Computed values

formula  space group  system  theory  min. optical phonon freq. at Γ (imag. as negative) [1/cm]
HfCoGe$_{2}$  No. 129  biaxially strained by +1.5% in the (110) plane  PBEsol  92.11
ordered CdS$_{0.25}$Se$_{0.75}$  No. 6  biaxially strained by +0.8% in the (001) plane  PBEsol  34.66